Rh-Al compound RhAl (space group Pm$\bar{3}$m), fixed NiAl cell by PBE → DOS near E$_{F}$ (about ±0.2 eV) 0.221 states/eV per atom, average electron speed at the Fermi level 6.456 10⁵ m/s, polycrystalline shear modulus in the Voigt-Reuss-Hill approximation 135.9 GPa, VRH Young's modulus 356.2 GPa, second-order elastic constant C$_{11}$ 454.1 GPa, second-order elastic constant C$_{12}$ 243.9 GPa
titanium tantalum tungsten nitride (TiTaWN$_{3}$) (space group Pm) by r2SCAN+rVV10 → DOS near E$_{F}$ (about ±0.4 eV) 0.182 states/eV per atom